Simulation summary

compound, symmetry, system, functional, remark, result
wurtzite GaN, P63mc, "Ge on Ga's site next to interstitial F, charge 0, Cs symmetry, local vibrational mode: the highest of 8 found about its light atoms, mostly of atoms other than the defect's F", r²SCAN, further local modes may be missing, mode frequency (harmonic) 809 1/cm
"cyclo[C(CH3)(SiH3)CHCHCHCH]* → cyclo[C(CH3)(SiH2)CHCHCHCH]* + H* step on ZrSi2(021) (Si termination, axes c < a < b)", -, -, RPBE//rev-vdW-DF2, not checked against measurements, reaction energy with each species adsorbed separately -0.94 eV
"Si-N bond breaking by H2O (aqueous, Si3N4 cluster model SiF3-NHSiH3)", -, "no further explicit waters, etchant at 1 mol/L, associative path", r2SCAN-D4/SMD//B3LYP-D4, this method missed its lab check, "ΔG(separated reactants → reactant complex) at 25 °C 13.0 kJ mol⁻¹; G(TS1) − G(separated reactants) for Si–O bond formation with H transfer at 25 °C 93.0 kJ mol⁻¹; G_rel of the intermediate (adduct, 25 °C, separated reactants as reference) -28.0 kJ mol⁻¹; G_rel(TS2) at 25 °C (Si–N bond rupture, isolated reactants = 0) -11.1 kJ mol⁻¹; relative free energy of the product complex (PC) at 25 °C, with the sum of the isolated reactants set to zero -26.1 kJ mol⁻¹"
isolated h-BN monolayer, -, "one impact of a neutral 5 eV Cl atom, incident along the normal, aimed at a point 0.1 Å from the highest B atom, on a line that passes 0.10 Å from B at the top and 1.38 Å from N at the top, slab at 0 K", r2SCAN molecular dynamics, "an atom too slow to escape was removed all the same; one trajectory, not a mean", kinetic energy of the remaining atoms at the end of the simulation (210 fs) 2.72 eV; final ΔE_pot (t = 210 fs) 1.77 eV; energy lost to the surrounding solid (modeled as damping) by the end of the simulation at 210 fs 0.30 eV
clean Ru(0001) surface, -, "band of the antisymmetric C-H stretch of CH3 bonded to C (3 modes per cell) at the reacting site after the step AlMe2(OiPr) → AlMe(OiPr)* + Me*, 1.0 nm² cell", rev-vdW-DF2, not checked against measurements; the product may have lower forms, "infrared intensity I_⊥ (per cell, field perpendicular to the surface plane) 1.9 km/mol"
wurtzite ZnO containing 8.33 at.% beryllium relative to total cations, -, "(0001) film at +2% biaxial strain, one quasi-random Zn44Be4O48 cell, uniform polarization reversal through the layered hexagonal structure", HSE06 on r2SCAN+rVV10 geometries, -, computed band gap E_g (at the transition state) 3.03 eV
low-density amorphous structure of InGaZnO4 at 5.24 grams per cubic centimetre, -, "Zn atom (neighbours O at 1.86 and 1.97 Å; H at 1.57 Å; nearest metal Ga at 2.99 Å; 1.57 Å from the defect) at an O vacancy with one H 3.7 Å away (charge -1; as H on metal; the missing O was bonded to 1 In and 2 Zn; the metals nearest to the vacant site are In at 1.7 Å, Zn at 1.8 Å, Zn at 1.9 Å, Zn at 2.5 Å and Zn at 3.2 Å)", HSE06 on r2SCAN geometries, "such values missed their lab check; a learned potential made the glass; metals trap two of the electrons, and in HSE06 such forms are almost never as stable as charge +1", ⁶⁷Zn NMR quadrupolar coupling parameter C_Q 52.8 MHz; EFG asymmetry parameter η 0.57
reaction of HF with SiH(GeH3)F–GeH3 (model compound for SiGe) that cleaves the Si–Ge linkage in aqueous solution, -, "3 further explicit waters, etchant at 1 mol/L, associative path", PBE0-D3(BJ)/SMD//B3LYP-D4, this method missed its lab check, relative free energy ΔG of the adduct IM1 at 25 °C (separated reactants taken as zero) 33.3 kJ mol⁻¹